Computed values

| formula | symmetry | case | method | remark | result | expt. |
|---|---|---|---|---|---|---|
| orthorhombic Li<sub>4</sub>NiN<sub>2</sub> | #71 | - | PBEsol | not the ground state | average volume per atom 12 Å3/atom | - |
| orthorhombic In<sub>2</sub>AsPS<sub>6</sub> | #47 | - | optPBE-vdW | - | hole effective mass (harmonic mean over directions) 1.068 m_e; E − E(Imm2 ordering) 0.083 meV atom⁻¹ | - |
| hexagonal ScAgO<sub>2</sub> | #194 | - | PBEsol | - | C<sub>13</sub> 90.96 GPa; C<sub>33</sub> 355.0 GPa; C<sub>44</sub> 13.01 GPa; VRH Poisson's ratio 0.367 | - |
| Ga7AlAs2Sb6 | Pm | +0.8% biaxial strain in the (001) plane | PBEsol | - | calculated E<sub>gap</sub> 0.0 eV | - |
| UGe3 | Pm-3m | - | rVV10 | - | D(E) averaged from about 0.2 eV below to about 0.2 eV above E<sub>F</sub> 1.077 states/eV per atom; average Fermi velocity 2.889 10⁵ m/s; modulus of rigidity (Hill average) 57.47 GPa; E<sub>VRH</sub> 144.3 GPa; C<sub>11</sub> 154.6 GPa; C<sub>12</sub> 70.35 GPa | - |
| tetragonal Fe<sub>5</sub>Pt<sub>4</sub>Ni<sub>4</sub> | #87 | under an applied pressure of 4 GPa | BEEF-vdW | - | D(E) averaged from about 0.4 eV below to about 0.4 eV above E<sub>F</sub> 1.006 states/eV per atom; spin polarization near the Fermi level -47.84 %; largest on-site spin moment 2.788 Bohr magnetons | - |
| tetragonal Al<sub>4</sub>BP<sub>5</sub> | #119 | fixed Ga<sub>4</sub>BP<sub>5</sub> cell | GFN1-xTB (tight binding) | - | modulus of rigidity (Hill average) 39.48 GPa; E<sub>VRH</sub> 99.16 GPa; C<sub>11</sub> 126.2 GPa; C<sub>12</sub> 27.33 GPa; C<sub>13</sub> 47.00 GPa; C<sub>33</sub> 114.5 GPa | - |
| TiTaO4 | I-4m2 | - | PBEsol | - | D(E) averaged from about 0.2 eV below to about 0.2 eV above E<sub>F</sub> 0.659 states/eV per atom; spin polarization near the Fermi level 79.03 %; largest on-site spin moment 0.572 Bohr magnetons | - |
| hexagonal TaB<sub>2</sub> | - | +2.4% uniaxial deformation along [11-20] | r2SCAN | - | lowest optical phonon frequency at Γ (imaginary shown as negative) 369.9 1/cm | - |
| FeCu3C6N6 | P-31m | - | MACE-MPA-0 (machine-learned potential) | - | formation energy 0.2 eV atom⁻¹ | - |
| trigonal TlMgSbBr<sub>6</sub> | #162 | - | HSE06 | - | calculated E<sub>gap</sub> 2.1 eV | - |
| tetragonal Li<sub>4</sub>Zn<sub>3</sub> | #139 | - | PBEsol | without LO-TO splitting | highest phonon wavenumber at q = 0 (without LO–TO splitting) 375 1/cm | - |
| Mn2CoMg | F-43m | - | PBEsol | not the ground state | D(E) averaged from about 0.2 eV below to about 0.2 eV above E<sub>F</sub> 0.741 states/eV per atom; average Fermi velocity 1.573 10⁵ m/s; spin polarization near the Fermi level 16.78 %; modulus of rigidity (Hill average) 26.91 GPa; E<sub>VRH</sub> 75.46 GPa; C<sub>11</sub> 138.7 GPa | - |
| monoclinic Ba<sub>5</sub>YC<sub>6</sub> | #12 | - | PBEsol | - | average volume per atom 22 Å3/atom | - |
| trigonal HfZrPtTe<sub>6</sub> | #156 | - | r²SCAN+rVV10 | - | cell parameter a 3.991 Å; c-axis length 19.10 Å; mass density 7.752 g/cm^3; average distance from each atom to its closest neighbor 2.826 Å | - |
| Sr3PbHf2O9 | P-3m1 | - | SCAN | - | average volume per atom 14 Å3/atom | - |
| RuNi3Al4 | P4/mmm | - | rMS-RPBEl | - | average volume per atom 12 Å3/atom | - |
| tetragonal MnPt<sub>5</sub>Sb | #123 | - | PBEsol | - | average volume per atom 16 Å3/atom | - |
| CsCl-type FeRh | - | - | r2SCAN | - | C<sub>12</sub> 178.1 GPa; C<sub>44</sub> 105.7 GPa; largest on-site spin moment 3.382 Bohr magnetons; VRH Poisson's ratio 0.327; polycrystalline longitudinal sound velocity 5.846 km s⁻¹; transverse wave speed c<sub>T</sub> in a polycrystalline solid 2.965 km s⁻¹ | ordered moment = 3.2 μB (CsCl type, for Fe, ferromagnetic phase, neutron diffraction) |
| tetragonal Co<sub>4</sub>NiAl<sub>5</sub> | #123 | - | r2SCAN | - | cell parameter a 2.816 Å; c-axis length 14.33 Å; mass density 6.274 g/cm^3; average distance from each atom to its closest neighbor 2.449 Å | - |
| GaSCl | R3m | on the lattice of AlSCl | rev-vdW-DF2 | - | C<sub>33</sub> 34.64 GPa; C<sub>44</sub> 7.17 GPa; VRH Poisson's ratio 0.265 | - |
| hexagonal NbTiIr<sub>6</sub> | #187 | - | r2SCAN | - | D(E) averaged from about 0.2 eV below to about 0.2 eV above E<sub>F</sub> 0.492 states/eV per atom | - |
| rhombohedral ordered CdS<sub>0.5</sub>Se<sub>0.25</sub>Te<sub>0.25</sub> | #160 | - | PBEsol | - | formation energy -0.4 eV atom⁻¹ | - |
| MnFe2Co3 | C2/m | - | MACE-MPA-0 (machine-learned potential) | without LO-TO splitting | highest phonon wavenumber at q = 0 (without LO–TO splitting) 252 1/cm | - |